First-principles data

Sc₂TiPt₂In₃ (Amm2) by DFT-r2SCAN => imaginary part of the interband dielectric function at 0.5 eV 42, imaginary part of the interband dielectric function at 0.75 eV 36, imaginary part of the interband dielectric function at 1 eV 39, imaginary part of the interband dielectric function at 1.25 eV 40, imaginary part of the interband dielectric function at 1.5 eV 32, imaginary part of the interband dielectric function at 2 eV 25